First-principles data

According to r2SCAN+rVV10 with HSE06 band edges, the As_O defect in tetragonal Sr4SbAsO in I4mm has an Ec − ε(0/-) of 0.25 eV.

At the r2SCAN with HSE06 band edges level, the H_i defect in monoclinic Ag3HfF7 in Cm (remark: further charges may be stable) shows an Ec − ε(+/-) of 0.85 eV.

According to r2SCAN with HSE06 band edges, the F_O defect in rhombohedral Ba3Lu4O9 in R3 (Wyck. 9b, frac. coords. 0.0 0.54 0.58) (remark: further charges may be stable) has an Ec − ε(+/0) of 0.39 eV.

According to r2SCAN with HSE06 band edges, interstitial N in Zn2TaN3 in Cmc21 has an Ec − ε(-/3-) of 0.18 eV.

According to r2SCAN with HSE06 band edges, Ni on Zr's site in Sr2Zr3O8 in C2/m (site 4h at 0 0.26 0.5) (remark: further charges may be stable) has an Ec − ε(3-/4-) of 0.08 eV.

According to r2SCAN with HSE06 band edges, the Ti_i defect in rhombohedral barium metatitanate (remark: further charges may be stable) has an Ec − ε(4+/3+) of 1.54 eV.

According to r2SCAN with HSE06 band edges, interstitial Ga in Ba4Ga2O7 in P21/c has an Ec − ε(2-/3-) of 0.21 eV.

At the HSE level, P on Ga's site in amorphous InGaZnO4 (mean over sites) (remark: this method failed its lab check; a learned potential made the glass; only 2 of 6 sites gave a value) shows an Ec − ε(+/0) of -0.14 eV.

According to r2SCAN with HSE06 band edges, the Ga_N defect in cubic gallium mononitride (remark: further charges may be stable) has an Ec − ε(0/-) of 0.15 eV.

At the HSE level, the W_i defect in tetragonal Sc2WO6 in P42/mnm (remark: further charges may be stable) shows an Ec − ε(+/0) of 0.68 eV.

At the DD-RSH-CAM level, the Nb_Ti defect in orthorhombic Ba3Ti2O7 in Fmm2 (remark: further charges may be stable) shows an Ec − ε(+/0) of 0.68 eV.

According to DD-RSH-CAM, Ti on Ta's site in Ta2O5 in Cm (site 2a at 0.48 0 0.45) has an Ec − ε(-/2-) of 1.13 eV.

At the r2SCAN+rVV10 with HSE06 band edges level, the H_i defect in hexagonal Ba3Sr3Sb2N2 in P63/mmc shows an Ec − ε(+/-) of 0.15 eV.

At the r2SCAN with HSE06 band edges level, Ti on Sr's site in cubic SrTiO3 in Pm-3m (remark: further charges may be stable; The perfect crystal gains by a distortion that a defect or a carrier set off in another calculation, so it is probably unstable at 0 K, and these numbers are for the undistorted form) shows an Ec − ε(2+/+) of 0.62 eV.

At the r2SCAN with HSE06 band edges level, Pr on Ca's site in Ca3Al3NbSi2O14 in P321 (remark: further charges may be stable; 4f levels left out) shows an Ec − ε(+/0) of 1.23 eV.

At the r2SCAN with HSE06 band edges level, the Co_Zr defect in tetragonal zirconium(IV) oxide (remark: further charges may be stable; this method failed its lab check on such levels) shows an Ec − ε(2-/3-) of 0.03 eV.

According to r2SCAN+rVV10 with HSE06 band edges, Fe on Sr's site in Sr4As2O in I4/mmm (site 4c at 0 0.5 0) has an Ec − ε(0/-) of 0.11 eV.

At the r2SCAN+rVV10 with HSE06 band edges level, C vacancy in C11H16Cl3N5Pd in P-1 (site 2i at 0.05 0.22 0.07) (remark: further charges may be stable) shows an Ec − ε(-/2-) of 0.30 eV.